Simulation summary

We ran HISS on As4 Ga1 In4 P1 [#160] (under biaxial strain of +4.5% in the (0001) plane) and found that its atomic volume is 28.0 A^3/atom.

When Cr5 Ga2 Hf1 [#115] is calculated with HSE06, the atomic volume is 13.2 A^3/atom.

We ran r2SCAN on TlSe-type InGaTe2 (at 2 GPa) and found that its atomic volume is 28.8 A^3/atom.

When Bi1 Ca1 Cl1 Mg1 [#166] is calculated with PET-OMAD-S+D3(BJ) (machine-learned potential), the atomic volume is 26.2 A^3/atom.